Computed values

CaMn2P2 in I4/mmm, +1% biaxial strain in the (001) plane by PBEsol → lattice strain perpendicular to the (001) planes -1.089 %
Mg2Hg3Te5 in I-4m2, +1.6% biaxial strain in the (001) plane by HSE06 → lattice strain perpendicular to the (001) planes -2.164 %